[PET-OMat-S (machine-learned potential)] Ti6CrC4Si (P-6m2, hexagonal): elastic constant C44 = 95.98 GPa, Poisson's ratio (Hill average) = 0.272, longitudinal speed of sound in a polycrystal = 8.499 km/s, transverse speed of sound in a polycrystal = 4.757 km/s, elastic Debye temperature = 686.9 K
[PET-OMAD-S (machine-learned potential)] InAl2 (I4/mmm): elastic constant C44 = 6.84 GPa, Poisson's ratio (Hill average) = 0.410, longitudinal speed of sound in a polycrystal = 3.846 km/s, transverse speed of sound in a polycrystal = 1.501 km/s, elastic Debye temperature = 188.6 K